Mn2AlB2 (P4/mbm)
functional: r2SCAN meta-GGA
average QTAIM atomic volume of Mn: 10.4 Å3
average QTAIM atomic volume of Al: 4.1 Å3
average QTAIM atomic volume of B: 9.5 Å3

K2TlGa3F12 (R-3m)
functional: r2SCAN meta-GGA
average QTAIM atomic volume of K: 23.0 Å3
average QTAIM atomic volume of Tl: 25.6 Å3
average QTAIM atomic volume of Ga: 6.5 Å3
average QTAIM atomic volume of F: 15.2 Å3

Ge3AsTe4 (Imm2)
functional: r2SCAN+rVV10
average QTAIM atomic volume of Ge: 20.2 Å3
average QTAIM atomic volume of As: 22.8 Å3
average QTAIM atomic volume of Te: 31.3 Å3

Ba2Pd6PtSi (C2/m)
functional: r2SCAN meta-GGA
average QTAIM atomic volume of Ba: 25.5 Å3
average QTAIM atomic volume of Pd: 20.9 Å3
average QTAIM atomic volume of Pt: 25.1 Å3
average QTAIM atomic volume of Si: 12.4 Å3

Pd9Al2Sn (P4/mmm)
functional: r2SCAN meta-GGA
average QTAIM atomic volume of Pd: 16.7 Å3
average QTAIM atomic volume of Al: 7.3 Å3
average QTAIM atomic volume of Sn: 15.3 Å3

TlCuSb2S4 (Cmcm)
functional: r2SCAN meta-GGA
average QTAIM atomic volume of Tl: 29.4 Å3
average QTAIM atomic volume of Cu: 13.1 Å3
average QTAIM atomic volume of Sb: 20.4 Å3
average QTAIM atomic volume of S: 25.9 Å3

Ca2In7Sn2 (C2/m)
functional: r2SCAN meta-GGA
average QTAIM atomic volume of Ca: 15.6 Å3
average QTAIM atomic volume of In: 28.3 Å3
average QTAIM atomic volume of Sn: 36.3 Å3

C11H9F2N3O (P-1)
functional: r2SCAN+rVV10
average QTAIM atomic volume of C: 9.0 Å3
average QTAIM atomic volume of H: 6.1 Å3
average QTAIM atomic volume of O: 17.4 Å3
average QTAIM atomic volume of N: 13.8 Å3
average QTAIM atomic volume of F: 16.0 Å3

ST12 Ge
functional: r2SCAN meta-GGA
average QTAIM atomic volume of Ge: 20.9 Å3

Y2AgAl3 (Fmmm)
functional: r2SCAN meta-GGA
average QTAIM atomic volume of Y: 16.7 Å3
average QTAIM atomic volume of Ag: 28.8 Å3
average QTAIM atomic volume of Al: 22.3 Å3

Sc2ZrCu4Si4 (Immm)
functional: r2SCAN meta-GGA
average QTAIM atomic volume of Sc: 10.6 Å3
average QTAIM atomic volume of Zr: 14.8 Å3
average QTAIM atomic volume of Cu: 13.6 Å3
average QTAIM atomic volume of Si: 18.1 Å3

SrCaZnSb2 (Cmc21)
functional: r2SCAN+rVV10
average QTAIM atomic volume of Sr: 21.8 Å3
average QTAIM atomic volume of Ca: 14.3 Å3
average QTAIM atomic volume of Zn: 18.7 Å3
average QTAIM atomic volume of Sb: 45.7 Å3